DFT results

We ran r2SCAN meta-GGA on NbAgK2O4 (Amm2) and found that its V/N is 16 Å³ per atom.
When BiSr4SbO (I4mm) is calculated with r2SCAN meta-GGA, the calculated VBM–CBM gap is 1.4 eV.
When Tb2Rh3In (R-3m) is calculated with a learned potential, quasi-harmonic to first order, on a structure that the potential relaxed and DFT didn't, the average linear thermal expansion coefficient at 300 K (machine-learning potential) is 11.5 10⁻⁶/K, the average coefficient of linear thermal expansion between 300 and 1000 K from a machine-learned interatomic potential is 11.8 10⁻⁶/K, the Grüneisen γ (300 K, ML potential) is 2.13, the thermal pressure coefficient at 300 K from a machine-learning potential is 4.53 MPa/K, the a-axis CTE at 300 K (MLIP) is 9.6 10⁻⁶/K and the MLIP-predicted axial thermal expansion coefficient α_b at 300 K is 9.6 10⁻⁶/K.
When ZrGe2O6 (C2) is calculated with r2SCAN meta-GGA, the V/N is 16 Å³ per atom.
We ran r2SCAN meta-GGA on Th2CH3 (P-3m1) and found that its room-temperature resistivity is 61 μΩ cm.
When RbYSnF6 (P21/m) (temperature: 300) is calculated with Boltzmann equation in PET-MAD, on a structure that the potential relaxed and DFT didn't, the average κ_L at 300 K (MLIP, BTE) is 1.04 W/(m·K), the κ_L along the highest-κ_L direction (BTE, MLIP, 300 K) is 1.33 W/(m·K), the lowest directional lattice thermal conductivity at 300 K from the Boltzmann transport equation with a machine-learning interatomic potential is 0.72 W/(m·K), the ratio of κ_L along the most conductive direction to that along the least conductive at 300 K (Boltzmann transport, ML interatomic potential) is 1.86, the mean lattice contribution to the thermal conductivity at 300 K with all elements monoisotopic (Boltzmann equation, machine-learnt potential) is 1.04 W/(m·K) and the average phonon broadening relative to mode frequency at 300 K from the BTE with a machine-learning force field is 6.4 %.
When WLiNa3O5 (P-1) is calculated with r2SCAN meta-GGA, the V/N is 11 Å³ per atom.
We ran r2SCAN meta-GGA on cesium pyrosulfate (Cs2S2O7) (C2) and found that its ρ_calc is 3.36 g/cm³, its formation energy with respect to competing phases is 15 meV atom⁻¹ and its atomization energy per atom is 4.26 eV per atom.
When Na3Cu4Se4 (P2/m) is calculated with r2SCAN+rVV10, the formation energy per atom is -0.7 eV per atom.
We ran r2SCAN+rVV10 with independent particles and HSE06's gap on InLiSi2As4 (I-4) (gap: HSE06, wavelength: 589, thickness: 500) and found that its polarization-dependent absorption edge shift is 0.02 eV, its absorption coefficient at 589 nm is 3.88 per μm, its theoretical maximum solar cell efficiency for a film 500 nm thick is 25.3 % and its ε_∞ (IPA) is 10.09.
We ran r2SCAN meta-GGA on SrBiAlO4 (Cm) and found that its static dielectric constant κ is 35.
We ran G₀W₀@r2SCAN, before the exciton on molybdenum trioxide (MoO3) (P63/m) and found that its calculated G0W0 band gap without excitonic effects is 4.95 eV.
We ran r2SCAN meta-GGA on CsBO4H4 (P4212) and found that its net magnetization is 0.0 μ_B/atom.
We ran r2SCAN meta-GGA on Pd2Li2K (P4/nmm) and found that its formation energy per atom is -0.2 eV per atom.
When AgCs3O (P63/mmc) (element: Ag) is calculated with r2SCAN meta-GGA, the minimum frequency of the Γ-point optical and cell-doubling zone-boundary phonons (r2SCAN) is 11 cm^-1.
We ran r2SCAN+rVV10 on HgYCsSe3 (Cmcm) and found that its ρ_calc is 5.91 g/cm³, its formation energy with respect to competing phases is -12 meV atom⁻¹ and its atomization energy per atom is 3.79 eV per atom. In the lab, it shows a density of 5.954 g/cm³ (orthorhombic, calculated from X-ray cell).
We ran r2SCAN+rVV10 on tin selenide (SnSe) (Cmc21) and found that its net magnetization is 0.0 μ_B/atom.
When CuNi2FeO4 (Cmmm) is calculated with r2SCAN+U, the formation energy per atom is -1.1 eV per atom.
We ran r2SCAN, at 0 K, by one route on CsLaGeTe4 (P21) and found that its spontaneous polarization is 8.2 μC/cm2.
When Ga5Zr11 (Amm2) is calculated with r2SCAN meta-GGA, the max. atomic moment is 0.28 μ_B, the spontaneous magnetization is 0.03 T, the modulus of the electron spin polarization P(E_F) is 9 % and the FM stabilisation energy against the most favourable competing order is 5 meV per magnetic atom.
When Mo2Ta3Se2 (I4/mmm) is calculated with r2SCAN meta-GGA, the rms Fermi velocity is 5.51 10⁵ m/s and the r2SCAN mean in-plane plasma frequency ω_p,∥ is 4.52 eV.
When Be3ScLi2Si3 (P-6m2) is calculated with r2SCAN meta-GGA, the net magnetization is 0.0 μ_B/atom.
When NbGaMg2O6 (R3) is calculated with the learned potential PET-MAD, at its own relaxed structure and not DFT's, the V_0 (MLIP-relaxed structure) is 10.39 Å³ per atom, the MLIP formation energy (MLIP-relaxed structures) is -2.746 eV per atom and the energy relative to competing phases from a machine-learning potential at its own optimized geometries is 46 meV atom⁻¹.
We ran r2SCAN meta-GGA on Si2B3O4N3 (Cm) (no spin) and found that its ρ_calc is 2.18 g/cm³ and its atomization energy per atom is 6.63 eV per atom.
We ran r2SCAN+rVV10 on Hg3SO4 (C2) and found that its ρ_calc is 8.31 g/cm³, its formation energy with respect to competing phases is 48 meV atom⁻¹ and its atomization energy per atom is 2.98 eV per atom.
When CdSiSe2S (P42/mnm) is calculated with r2SCAN with independent particles and HSE06's gap, at long wavelengths, the independent-particle birefringence Δn in the long-wavelength limit is 0.076 and the long-wavelength refractive index (IPA) is 2.23.
We ran r2SCAN, from the optical spectrum on Sr2Nb2O5 (P4/mmm) and found that its conduction-electron plasma energy is 3.13 eV.
When Nb2Mo2O11 (C2) is calculated with a learned potential, harmonic, on a structure that the potential relaxed and DFT didn't, the wavenumber of the lowest-lying q = 0 optical phonon computed with an ML potential (negative for an unstable mode) is 53 cm^-1, the MLIP highest zone-center phonon frequency without the non-analytical correction is 988 cm^-1, the lowest vibrational wavenumber among modes that double the unit cell (machine-learned force field, negative when imaginary) is -60 cm^-1, the most negative phonon frequency (MLIP, 0 if no imaginary modes) is -60 cm^-1 and the phonon ω_max (MLIP) is 1050 cm^-1.
When NaSbSe2 (C2/c) is calculated with r2SCAN+rVV10, the net magnetization is 0.0 μ_B/atom.
When La3B2N4 (Immm) is calculated with r2SCAN+rVV10, the ρ_calc is 6.46 g/cm³, the formation energy with respect to competing phases is -19 meV atom⁻¹, the atomization energy per atom is 6.52 eV per atom and the DOS at E_F is 0.12 per eV per atom. When La3B2N4 (Immm) is measured, the density is 6.42 g/cm³ (orthorhombic, calculated from X-ray cell, X-ray diffraction).
When InCeNSe2 (P4/nmm) is calculated with Boltzmann equation in r2SCAN, the orientationally averaged κ_lat at 300 K from r2SCAN is 2.22 W/(m·K).
We ran r2SCAN+rVV10 on HgTl2I4 (I-42m) and found that its ρ_calc is 6.95 g/cm³, its formation energy with respect to competing phases is 15 meV atom⁻¹ and its atomization energy per atom is 2.17 eV per atom.